Simulation summary

1. Sc2Sb [P4/nmm], (001) surface: r2SCAN γ_surf 0.8 J m-2
2. Nb3Te2(001) slab [I4/mmm]: r2SCAN+rVV10 γ_surf 0.2 J m-2
3. Ni15Cu4Ga [P4/mmm]: r2SCAN max. atomic moment 0.64 Bohr magnetons, saturation magnetisation μ_0M_s 0.43 T, modulus of the electron spin polarization P(EF) 59 %, energetic preference for ferromagnetism over the lowest-lying alternative ordering 15.1 meV per magnetic atom
4. CoC6H2O4N2·4H2O [C2/c]: r2SCAN+rVV10 total magnetic moment per atom 0.0 μB/atom
5. In3CrO6 [R-3]: r2SCAN (remark: the magnetic order is undecided) max. atomic moment 2.45 Bohr magnetons, saturation magnetisation μ_0M_s 0.00 T, energetic preference for ferromagnetism over the lowest-lying alternative ordering -2 meV per magnetic atom
6. ScNi4As2 [P4_2/mnm]: r2SCAN shear modulus G 66 GPa, E 174 GPa
7. cubic Sr2CrSbO6: the RPA on the spins' coupling (on r2SCAN+U's orbitals) energy of antiparallel relative to parallel spins in the random phase approximation -6 meV per magnetic atom
8. Ca3V2Si4O14 [C2/c]: r2SCAN+U ΔHf -3.1 eV/atom
9. BaSrTi2O6(001) slab [P4/mmm]: r2SCAN+U γ_surf 1.1 J m-2
10. MgMo2O4 [Fd-3m], start: r²SCAN+U: G0W0@r2SCAN+U G0W0 band gap starting from r2SCAN+U 3.29 eV, spin-conserving Eg^dir (G0W0/r²SCAN+U) 3.29 eV, conduction band edge spin splitting (G0W0 on r2SCAN+U) 0.00 eV, energy separation between the spin-up and spin-down VBMs in one-shot GW starting from r2SCAN+U 0.00 eV
11. BaCa2MgSi2O8 [P-3]: r2SCAN ρ 4.08 g/cc, energy relative to competing phases -8 meV/atom, cohesive energy Ec 6.12 eV/atom
12. ordered Hg0.25Zn0.75Se [I-42m]: HSE06 computed direct band gap 1.58 eV, computed band gap with SOC 1.45 eV, ρ 6.03 g/cc, energy relative to competing phases 8 meV/atom
13. La2NiGa [P21/m], (100) surface, no spin: r2SCAN+rVV10 electron work function 2.9 eV
14. SrBi2O4 [C2/m]: r2SCAN ρ 7.11 g/cc, cohesive energy Ec 4.39 eV/atom; vs experiment: density = 7.392 g/cm³ (from XRD lattice parameters)
15. Na4PbO4 [P-1]: r2SCAN shear modulus G 23 GPa, E 59 GPa
16. GdCuO2 [R-3m]: r2SCAN linear response Curie-Weiss temperature from linear response -25 K